Calculated properties

With hybrid DFT (HSE06), we obtain for an ultrathin sheet of HgPF6Br (remark: doubtful) a VBM depth below vacuum of 10.95 eV.

Calculations on the (101) surface of Cu2O (P43212) (10.5 Å film) with DFT (r2SCAN) (remark: doubtful: the cells may differ in a second way, such as a distortion that only some of them made, so their differences needn't come from the stated change) yield a VBM depth below vacuum of 5.00 eV. As measured, Cu2O (Pn-3m) has an ionisation energy of 5.15 eV (photoemission threshold).

With DFT (r2SCAN), we obtain for the (010) surface of LuYO4 (Cm) (5.4 Å film) a VBM depth below vacuum of 4.04 eV.

Calculations on the (010) BiLaO2Se surface (P2_1/m, #11) (t_film = 8.1 Å) with PBEsol+D3 yield a VBM depth below vacuum of 4.20 eV.

With TM, we obtain for the (100) TiZrAs2Te2 surface (Imm2, #44) (t_film = 3.6 Å) a VBM depth below vacuum of 4.50 eV.

With DFT-PBEsol, we obtain for an ultrathin sheet of HfSeHBr (remark: doubtful) a VBM depth below vacuum of 6.09 eV.

Calculations on the (100) Sn3Ge2Si surface (I-4m2, #119) (H-terminated 6.5 Å slab) with DFT-PBEsol yield a VBM depth below vacuum of 4.63 eV.

Calculations on the (100) SnZn2GeAs4 surface (I-4, #82) (t_film = 5.7 Å) with DFT-PBEsol yield a VBM depth below vacuum of 4.97 eV.